DFT results

| Compound | Symmetry | Functional | Calculated E_gap [eV] |
|---|---|---|---|
| Ba2TiPbO6 | Fm-3m | HSE06 | 2.95 |